DFT results

Formula & System & Method & Remark & Result \\
\hline
sublimation Al2(C2H7N2)2(Me)4(s) → Al2(C2H7N2)2(Me)4(g) (C2H7N2 has SMILES CN(C)[NH-]) & molecular crystal, space group P-1, 1 formula unit per primitive cell, hypothetical packing copied from the Ga analogue & r2SCAN-D4//rev-vdW-DF2 & the same calculation in rev-vdW-DF2 missed its lab check on differences between like compounds & static sublimation energy without vibrational contributions 97.9 kJ/mol; molar enthalpy of sublimation at T = 298 K 92.1 kJ/mol; DFT-D4 dispersion term in the electronic sublimation energy 56.7 kJ/mol \\
solid C11H23PSi (SMILES C[Si](C)(C)P1C2CCCC1CCC2) & molecular crystal, space group P21/c, 4 formula units per primitive cell & r2SCAN-D4//rev-vdW-DF2 & the same calculation in rev-vdW-DF2 missed its lab check on differences between like compounds & static sublimation energy without vibrational contributions 92.1 kJ/mol; heat of sublimation at 298 K (approximated as static energy − 2RT) 87.1 kJ/mol; DFT-D4 dispersion term in the electronic sublimation energy 63.8 kJ/mol \\